Q: What does r²SCAN give for a (110)-oriented surface of TiO2 in No. 139 (on: cation)?
A: The energy of adsorption of H2O at a metal or metalloid ion site is -0.59 eV, the energy of adsorption of NH3 at a metal or metalloid ion site is -0.74 eV and the H2O adsorption energy minus NH3 adsorption energy on a metal/metalloid cation is 0.16 eV.